{"compound": "amorphous HfO2 with 6.7 OH per 100 Å² of surface", "system": "thiophene adsorbed, 1.19 nm² cell", "method": "r2SCAN+rVV10", "remark": "not checked against measurements; one patch of a glass that a learned potential made", "E_ads of the molecule (negative = bound) [eV]": -0.78}
{"compound": "layered hexagonal (held flat) ZnO with uncompensated vacancies on 2.08% of the O sites", "system": "stress-free, Zn48O47 cell", "method": "LDA", "remark": "not checked against measurements", "energy relative to the wurtzite phase [meV per formula unit]": 126.6}